Simulation summary

Within r2SCAN, GaSe$_{2}$Y$_{3}$ [C2/m, No. 12] is found to have a cell parameter a of 7.069 angstrom, a b-axis length of 12.66 angstrom, a c-axis length of 4.014 angstrom, a volumetric mass density of 5.549 g cm⁻³, a mean nearest-neighbour (NN) spacing of 2.897 angstrom and an average distance d$_{avg}$ from Ga to the 6 nearest atoms of 2.892 angstrom.